DFT results

Crystal, Space group, System, Method, Result
ZrMgN2, I41/amd, "(101) facet, 8.0 Å film", DFT-LDA, surface energy 1.81 J/m2
Pt3Co, I4/mmm, -, MACE-MPA-0 (machine-learned potential), bulk modulus 253 GPa